DFT results

## C₂Cs₂Pd (space group No. 164)
PET-OMAD-S (machine-learned potential) results
incompressibility: 32 GPa

## Sc3Rh2Au (space group P-3m1)
PET-OMAD-S (machine-learned potential) results
incompressibility: 129 GPa

## PPtY (space group No. 216)
DFT-PBEsol results
incompressibility: 121 GPa

## C₂HfTa (space group No. 123)
DFT (r2SCAN) results
incompressibility: 291 GPa

## atokite (Pd₃Sn), lattice parameters set to Pd₃Pb values
DFT (LDA) results
incompressibility: 152 GPa

## chalcopyrite GaLiTe₂ (space group No. 122), P = 1 GPa
DFT-PBEsol results
incompressibility: 34 GPa

## RhRu₃ (space group No. 187)
MACE-MPA-0 (machine-learned potential) results
incompressibility: 337 GPa

## MgCdTe2 (space group P-4m2)
PET-OMAD-S (machine-learned potential) results
incompressibility: 38 GPa

## AsMo₂P (space group No. 187)
DFT (r2SCAN) results
incompressibility: 212 GPa

## MoNTi (space group No. 109)
DFT (r2SCAN) results
incompressibility: 228 GPa

## Zr2ScB6 (space group R-3m)
PET-OMAD-S (machine-learned potential) results
incompressibility: 212 GPa

## WVGeSi3 (space group P4mm)
PET-OMat-S (machine-learned potential) results
incompressibility: 179 GPa